Calculated properties

SCAN predicts that Ta4NBr (space group P4mm) (remark: doubtful: the k-mesh, or the interpolation on it, may be too coarse) has a density of states N(E) averaged over approximately EF ± 0.2 eV of 0.568 states/eV per atom.